When orthorhombic Ge2 In1 La4 Sn1 Zn4 in Imm2, No. 44 is calculated with PBEsol, the mean separation ⟨d⟩ between indium and its 3 closest neighbors is 2.528 Å.